Computed values

DFT-PBE gives Hf2WO7 (space group C222_1) a magnetic moment of 0.0 μB per atom.

DFT-r2SCAN gives YVGe (space group P4/nmm) a magnetic moment of 0.2 μB per atom.

r2SCAN+rVV10 predicts that K2CuAuCl6 (space group I4/mmm) has a magnetic moment of 0.0 μB per atom.

HSEsol gives NaAu3Te2 (space group P-3m1) a magnetic moment of 0.0 μB per atom.

DFT-r2SCAN predicts that Hg3Ni2Se2F6 (space group P-3m1) has a magnetic moment of 0.3 μB per atom.

DFT-r2SCAN predicts that SrNi4O5 (space group R-3m) has a magnetic moment of 0.0 μB per atom.

DFT-r2SCAN gives Ti2Ga (space group P6_3/mmc) a magnetic moment of 0.3 μB per atom.

r2SCAN+U predicts that Bi2ZnTiO6 (space group I4mm) has a magnetic moment of 0.0 μB per atom.

DFT-r2SCAN predicts that VS (space group Cmcm) has a magnetic moment of 0.0 μB per atom.

r2SCAN+rVV10 predicts that Be13Al (space group Fm-3c) has a magnetic moment of 0.0 μB per atom.

DFT-PBE predicts that HfTi2Ni9 (space group R3m) has a magnetic moment of 0.0 μB per atom.

DFT-r2SCAN predicts that Ca2FeCrO4 (space group I4/mmm) has a magnetic moment of 0.0 μB per atom.

DFT-r2SCAN predicts that LiFeS2 (space group P1) (remark: the magnetic order is undecided) has a magnetic moment of 0.2 μB per atom.

DFT-r2SCAN predicts that Ag2SiTe3 (space group Imm2) has a magnetic moment of 0.0 μB per atom.

vdW-DF3-opt2 gives NbOBr2Cl (space group C2) a magnetic moment of 0.0 μB per atom.

DFT-r2SCAN predicts that CrWCl6 (space group Cm) has a magnetic moment of 0.0 μB per atom.

r2SCAN+rVV10 predicts that YC2O4Br3 (space group C2/m) has a magnetic moment of 0.0 μB per atom.

r2SCAN+rVV10 predicts that Li2BiO2I (space group Amm2) has a magnetic moment of 0.0 μB per atom.

DFT-r2SCAN predicts that Ca3Zn5Ge (space group Imm2) has a magnetic moment of 0.0 μB per atom.

DFT-r2SCAN predicts that Fe2CoAl (space group F-43m) has a magnetic moment of 1.5 μB per atom.

r2SCAN+U predicts that SnVO(PO4) (space group P-1) (remark: the magnetic order is undecided) has a magnetic moment of 0.0 μB per atom.

vdW-DF3-opt2 predicts that BiHgS2Cl (space group P21/m) has a magnetic moment of 0.0 μB per atom.

r2SCAN+U+rVV10 gives WCl3 (space group C2/m) a magnetic moment of 0.0 μB per atom.

r2SCAN+U predicts that Li5Fe2O8 (space group P2) has a magnetic moment of 0.0 μB per atom.

DFT-r2SCAN gives CsCl-type HfRu a magnetic moment of 0.0 μB per atom.

DFT-r2SCAN gives LaIn3 (space group Pm-3m) a magnetic moment of 0.0 μB per atom.

DFT-r2SCAN gives Ta7Fe4Si2C7 (space group I4/mmm) a magnetic moment of 0.0 μB per atom.

DFT-PBEsol predicts that YScPdCu (space group P4/nmm) has a magnetic moment of 0.0 μB per atom.

r2SCAN+U predicts that Mg4Co2SiO8 (space group I4/mmm) has a magnetic moment of 0.0 μB per atom.

r2SCAN+rVV10 predicts that Ce4BiO4Cl (space group Cmmm) has a magnetic moment of 0.4 μB per atom.

DFT-HSE06 gives K2UTcO6 (space group Fm-3m) a magnetic moment of 0.0 μB per atom.

DFT-r2SCAN predicts that Fe3WN4 (space group Pm-3m) has a magnetic moment of 0.0 μB per atom.